At the BEEF-vdW on rev-vdW-DF2 geometries level, an ordered monolayer of the carboxylic acid C7H6O2 (R-COOH → RCOO* + ½ H2, R = phenyl) on clean Pd(111) (remark: not checked against measurements; r2SCAN+rVV10's magnetism here may be an artefact; a small difference, which magnifies errors; at one density or more, without spin, though the layer may be magnetic) shows a differential reaction energy per molecule from 4.36 to 5.09 molecules/nm² (negative = favorable) of 0.1 eV.

At the r²SCAN+rVV10 on rev-vdW-DF2 geometries level, an ordered monolayer of the phosphonic acid C8H19O3P (R-PO(OH)2 → RPO3H* + ½ H2, R = octyl) on bare TiC(100) (remark: not checked against measurements; a small difference, which magnifies errors) shows a differential reaction energy per molecule from 3.06 to 3.57 molecules/nm² (negative = favorable) of -3.5 eV and a differential reaction energy per molecule from 3.57 to 4.29 molecules/nm² (negative = favorable) of -2.3 eV.

At the optB88-vdW on rev-vdW-DF2 geometries level, an ordered monolayer of the carboxylic acid C9H18O2 (R-COOH → RCOO* + ½ H2, R = octyl) on clean β-Mo2N (001) surface (remark: not checked against measurements; r2SCAN+rVV10's magnetism here may be an artefact; the uncoated surface has a lower, rebuilt form; a small difference, which magnifies errors) shows a differential reaction energy per molecule from 3.69 to 5.54 molecules/nm² (negative = favorable) of -3.7 eV.

According to rev-vdW-DF2, an ordered monolayer of the carboxylic acid C13H26O2 (R-COOH → RCOO* + ½ H2, R = dodecyl) on clean Ni(111) (remark: not checked against measurements; a small difference, which magnifies errors) has a differential reaction energy per molecule from 3.85 to 4.81 molecules/nm² (negative = favorable) of -1.8 eV and a differential reaction energy per molecule from 4.81 to 5.50 molecules/nm² (negative = favorable) of -1.4 eV.

At the BEEF-vdW on rev-vdW-DF2 geometries level, an ordered monolayer of the amine C10H6F17N (R-NH2 → RNH2*, R = 1H,1H,2H,2H-perfluorodecyl) on bare tetragonal SrTiO3(001), SrO-ended (remark: not checked against measurements; a small difference, which magnifies errors) shows a differential reaction energy per molecule from 1.65 to 2.20 molecules/nm² (negative = favorable) of -1.2 eV and a differential reaction energy per molecule from 2.20 to 3.30 molecules/nm² (negative = favorable) of -1.3 eV.

At the rev-vdW-DF2 level, an ordered monolayer of the alkyne C14H26 (R-C≡CH → RCC* + ½ H2, R = dodecyl) on clean Ta(110) (remark: not checked against measurements; a small difference, which magnifies errors) shows a differential reaction energy per molecule from 3.72 to 4.35 molecules/nm² (negative = favorable) of -4.4 eV and a differential reaction energy per molecule from 4.35 to 5.21 molecules/nm² (negative = favorable) of -4.2 eV.

According to r²SCAN+rVV10 on rev-vdW-DF2 geometries, an ordered monolayer of the thiol C12H23F3S (R-SH → RS* + H*, R = 12,12,12-trifluorododecyl, H* on a surface anion) on bare rutile SnO2(110) (remark: not checked against measurements; sensitive to the slab's thickness; a small difference, which magnifies errors) has a differential reaction energy per molecule from 2.33 to 3.11 molecules/nm² (negative = favorable) of -2.6 eV and a differential reaction energy per molecule from 3.11 to 4.66 molecules/nm² (negative = favorable) of -0.8 eV.

At the optB88-vdW on rev-vdW-DF2 geometries level, an ordered monolayer of the carboxylic acid C7H6O2 (R-COOH → RCOO* + H*, R = phenyl, H* on a surface anion) on clean β-Ga2O3 (010) surface (remark: not checked against measurements; the uncoated surface has a lower, rebuilt form; a small difference, which magnifies errors) shows a differential reaction energy per molecule from 1.46 to 2.91 molecules/nm² (negative = favorable) of -2.6 eV and a differential reaction energy per molecule from 2.91 to 4.37 molecules/nm² (negative = favorable) of -2.7 eV.